RhPd (space group No. 141), +1% uniaxial strain parallel to [001]
functional: PBEsol+DMFT
largest lasting moment of a d shell in the paramagnet: 0.261 μB
largest instantaneous moment of a d shell: 1.316 μB
mass enhancement of the quasiparticles: 1.302

FeIrPt6 (space group No. 139), (001) biaxial strain, ε = +2%
functional: PBEsol+DMFT
largest lasting moment of a d shell in the paramagnet: 2.802 μB
largest instantaneous moment of a d shell: 2.974 μB

VNi3Se4 (space group P-42m), -1% biaxial strain in the (001) plane
functional: PBEsol+DMFT
largest lasting moment of a d shell in the paramagnet: 0.248 μB
largest instantaneous moment of a d shell: 1.892 μB
mass enhancement of the quasiparticles: 1.564

CoCu3Sn4 (space group No. 123)
functional: PBEsol+DMFT
largest lasting moment of a d shell in the paramagnet: 0.280 μB
largest instantaneous moment of a d shell: 1.342 μB
mass enhancement of the quasiparticles: 1.247

Nb2WVS8 (space group No. 25)
functional: PBEsol+DMFT
largest lasting moment of a d shell in the paramagnet: 0.740 μB
largest instantaneous moment of a d shell: 1.899 μB
mass enhancement of the quasiparticles: 1.441

ZnMoH6 (space group No. 166)
functional: PBEsol+DMFT
largest lasting moment of a d shell in the paramagnet: 0.051 μB
largest instantaneous moment of a d shell: 1.690 μB

SrPdFeSb2 (space group No. 22)
functional: PBEsol+DMFT
largest lasting moment of a d shell in the paramagnet: 2.242 μB
largest instantaneous moment of a d shell: 2.508 μB

Ti3MnPd4 (space group No. 123)
functional: PBEsol+DMFT
largest lasting moment of a d shell in the paramagnet: 0.306 μB
largest instantaneous moment of a d shell: 1.907 μB
mass enhancement of the quasiparticles: 1.195

Zr3Co2PdAl3 (space group No. 189)
functional: PBEsol+DMFT
largest lasting moment of a d shell in the paramagnet: 0.154 μB
largest instantaneous moment of a d shell: 1.450 μB
mass enhancement of the quasiparticles: 1.173

Cr4CoNiB4 (space group No. 47), (100) biaxial strain, ε = -2%
functional: PBEsol+DMFT
largest lasting moment of a d shell in the paramagnet: 0.225 μB
largest instantaneous moment of a d shell: 1.925 μB
mass enhancement of the quasiparticles: 1.286

NiPtIn3 (space group No. 10)
functional: PBEsol+DMFT
largest lasting moment of a d shell in the paramagnet: 0.040 μB
largest instantaneous moment of a d shell: 0.956 μB
mass enhancement of the quasiparticles: 1.129

NiGaSi2O6 (space group No. 146), ordered R3 structure with 100% unlike-atom pairs
functional: PBEsol+DMFT
largest lasting moment of a d shell in the paramagnet: 0.973 μB
largest instantaneous moment of a d shell: 1.013 μB

TiCo5 (space group No. 8), (010) biaxial strain, ε = +0.75%
functional: PBEsol+DMFT
largest lasting moment of a d shell in the paramagnet: 0.512 μB
largest instantaneous moment of a d shell: 1.628 μB
mass enhancement of the quasiparticles: 1.769

Pd6Co (space group No. 12), with the lattice vectors of Pd6Pt
functional: PBEsol+DMFT
largest lasting moment of a d shell in the paramagnet: 1.942 μB
largest instantaneous moment of a d shell: 2.024 μB

VWGe (space group No. 129)
functional: PBEsol+DMFT
largest lasting moment of a d shell in the paramagnet: 0.595 μB
largest instantaneous moment of a d shell: 2.012 μB
mass enhancement of the quasiparticles: 1.403

FePt6Pd (space group No. 139)
functional: PBEsol+DMFT
largest lasting moment of a d shell in the paramagnet: 3.076 μB
largest instantaneous moment of a d shell: 3.201 μB